## Ti3Mn2O8 (space group C2/m)
HSE results
remark: not the ground state
magnetic moment: 0.77 μB per atom

## Y2Si3Ge3 (space group C2/m)
GGA-PBEsol results
formation energy: -0.48 eV per atom

## Y4GaTeSe2 (space group P2/m), neutral Ga-on-Te antisite, 32-atom cell, from the pure elements
vdW-DF3-opt2 results
remark: doubtful: it includes the strain energy of another functional's geometry
formation energy: 1.76 eV

## USb2 (space group P4/nmm), Sb-site P (5-fold site), 1-in-16 replacement
GGA-PBEsol results
lattice constant a: 4.232 Å
lattice constant c: 8.445 Å
mean distance from the doped site to its 5 nearest neighbours: 2.999 Å
change in volume per atom: -1.798 %